Simulation summary

Q: What does r²SCAN give for SnGeS2 (Pmc2_1)?
A: The lightest principal electron mass is 0.27 m_e, the maximum directional electron effective mass is 0.52 m_e, the splitting between the lowest and next conduction bands at the conduction band minimum is 0.55 eV, the minimum interband spacing to the next-higher band over near-edge electron states is 0.26 eV, the magnitude of the exchange splitting of the conduction band edge is 0.00 eV and the mh* along the lightest direction is 0.24 m_e.

Q: What does a calculation of effective masses (r²SCAN on HSE06+D3's structure, without spin-orbit coupling) give for AlBiSe3 (Ama2)?
A: The lightest principal electron mass is 0.20 m_e, the maximum directional electron effective mass is 0.88 m_e, the electron effective mass for density of states calculations is 0.48 m_e, the splitting between the lowest and next conduction bands at the conduction band minimum is 0.61 eV, the minimum interband spacing to the next-higher band over near-edge electron states is 0.51 eV and the magnitude of the exchange splitting of the conduction band edge is 0.00 eV.

Q: What does r²SCAN give for wurtzite GaP (P63mc)?
A: The lightest principal electron mass is 0.27 m_e, the maximum directional electron effective mass is 0.39 m_e, the splitting between the lowest and next conduction bands at the conduction band minimum is 0.64 eV, the minimum interband spacing to the next-higher band over near-edge electron states is 0.27 eV, the magnitude of the exchange splitting of the conduction band edge is 0.00 eV and the mh* along the lightest direction is 0.53 m_e.
When GaP (F-43m) is measured, the electron mass is 0.25 m_e (n-type, cyclotron mass, B along [100], pulsed-field cyclotron resonance). When GaP (phase not stated) is measured, the hole mass is 0.6 m_e (4 K).

Task: estimate the r²SCAN+rVV10 result for ZnCd2Se3 (Cc).
Answer: lightest principal electron mass 0.11 m_e, maximum directional electron effective mass 0.11 m_e, splitting between the lowest and next conduction bands at the conduction band minimum 1.61 eV, minimum interband spacing to the next-higher band over near-edge electron states 1.52 eV, magnitude of the exchange splitting of the conduction band edge 0.00 eV and mh* along the lightest direction 0.68 m_e